La₃Pt₂NiZnSn₂ (space group Amm2), (110)-oriented surface, 7.8 Å thick film / DFT (PBEsol) (remark: doubtful: the average over energy may be far from the value at the Fermi level itself, and can even change the other way) / DOS within ~0.2 eV of EF 0.599 states/eV per atom
Mg4GaSn5 (space group P4/mmm), (110) surface, 4.7 Å film / r2SCAN meta-GGA / average nearest-neighbor distance 3.071 Å / slab thickness d between the centres of the outermost atoms 2.757 Å / min. internuclear distance 3.024 Å
Sc₂C (space group P-3m1), scandium-site magnesium (Mg_Sc), sublattice concentration 1/18 / DFT (PBEsol) / substitutional energy 1.00 eV
Mg₂Cd₂Zn₂Se₅S (space group C2) / PET-OMat-S (machine-learned potential) / aggregate shear-wave velocity VS 2.091 km s⁻¹ / θD from elastic constants 235.3 K
CaZrTi₂O₇ (space group C2) / HSE06 hybrid DFT / length of lattice vector a 6.676 Å / lattice constant b 9.126 Å / c-axis lattice parameter 5.153 Å
Zr₅Si₃N (space group P6₃/mcm), zirconium-site niobium (Nb_Zr) (8-fold site), sublattice concentration 1/20 / vdW-DF3-opt1 / DOS within ~0.4 eV of EF 0.417 states/eV per atom
Ca₂RhZn₃ (space group P6₃/mmc) / r²SCAN+SOC / DOS within ~0.4 eV of EF 0.485 states/eV per atom
zinc-blende CdS (space group F-43m), Ca substituting for Cd, 1 in 16 / B1WC / calculated maximum bandgap in the neighbourhood of the Fermi energy 2.132 eV / calculated energy gap between occupied and unoccupied states 2.132 eV [experiment: undoped CdS (zincblende, F-43m): band gap = 2.4 eV (300 K, direct)]
Fe₄Co₃ (space group I4/mmm), (100)-oriented surface, 7.0 Å thick film / HSE06 hybrid DFT (remark: doubtful: the cells may be in different spin or electronic states, so their differences needn't come from the stated change) / vacuum work function 3.64 eV
Cd₃ZnSTeSe₂ (space group Amm2) / Stillinger-Weber (force field) / K0 58 GPa
LiYI4 (space group P2/m) / r²SCAN+D3(BJ) / calculated E_gap 2.49 eV
Hf₂ZrSe₂Te₄ (space group P3m1), selenium-site phosphorus (P_Se) (next to 3 Zr), sublattice concentration 1/8 / r²SCAN+D3(BJ) / length of lattice vector a 3.892 Å / c-axis lattice parameter 19.75 Å / average bond length at the dopant site (3 nearest neighbors) 2.541 Å / change in average atomic volume -0.845 %
GaTaO₄ (space group Pna2₁), (100)-oriented surface, 8.4 Å thick film / HSE12 / EA 3.92 eV
In2Al3P3As2 (space group Cm), (010) surface, 6.1 Å film / r2SCAN meta-GGA / calculated E_gap 0.83 eV
VAl₅, (10-10)-oriented film, ~13 Å thick ({11-20} of the parent hexagonal lattice), outermost Al replaced by In / DFT (PBEsol) / DOS within ~0.2 eV of EF 0.598 states/eV per atom / spin polarisation in the vicinity of the Fermi level -2.53 % / highest spin moment of any atom 2.108 μ_B
Au₃In₂Bi (space group Cmcm), (010)-oriented surface, 7.7 Å thick film / GAM / vacuum work function 3.88 eV
CaV₂O₅ (space group Pmmn), vanadium-site iron (Fe_V), sublattice concentration 1/8 / AK13 (remark: not the ground state) / total magnetization of the cell 11 μ_B / highest spin moment of any atom 3.977 μ_B
Sc₃ZrPd₁₂ (space group P4/mmm), scandium-site tantalum (Ta_Sc) (site 2 of 2), sublattice concentration 1/6 / BEEF-vdW (remark: doubtful: it includes the strain energy of another functional's geometry) / substitutional energy 1.23 eV
CsKCd2P2 (space group P-3m1), neutral P vacancy, 24-atom cell / DFT (PBEsol) (remark: doubtful) / total magnetization of the cell 0.444 μ_B / highest spin moment of any atom 0.027 μ_B
PbSnSe2 (space group R3m), sheet, 1 layer / HSE06 hybrid DFT (remark: doubtful) / ionization potential 6.10 eV
HfTiAsP (space group P-6m2), Si substituting for As (next to 6 Hf), 25% Si / r2SCAN meta-GGA / length of lattice vector a 3.633 Å / c-axis lattice parameter 12.23 Å / average bond length at the dopant site (6 nearest neighbors) 2.705 Å / change in average atomic volume 0.010 %
Cr₂Al (space group P-3m1) / r2SCAN meta-GGA / volume 12.2 Å3/atom
PdNiGe (space group P4/nmm), Ga substituting for Ni, 12.5% Ga / HSE06 hybrid DFT / DOS within ~0.4 eV of EF 0.313 states/eV per atom
SrSnS₂ (space group Cm) / optB86b-vdW / calculated E_gap 0.55 eV